Computed values

Compound & Space group & Case & Method & Remark & Result \\
\hline
orthorhombic Ti$_2$AlAs & No. 44 & - & GGA-PBE & - & lattice constant a 3.432 Å; length of lattice vector b 7.949 Å; c lattice constant 4.916 Å; calculated density 4.894 g/cm³; mean nearest-neighbor separation 2.608 Å; minimum atomic pair distance r$_{min}$ 2.599 Å \\
YBiAl2O6 & R32 & Sr substituting for Y, 1 in 4 & GGA-PBE & doubtful & total spin moment m$_s$ of the cell 0.434 μB; largest single-site spin moment (m$_{max}$) 0.038 μB \\
hexagonal Pt$_2$Si$_3$ & No. 194 & $\mathrm{Pd_{Pt}}$ defect, on 1 of 12 sublattice sites & DFT-LDA & doubtful: it includes the strain energy of another functional's geometry & substitution energy 0.49 eV \\
rhombohedral AlGaMgS$_4$ & No. 160 & - & PBE+D3(BJ) & - & calculated direct band gap 0.410 eV \\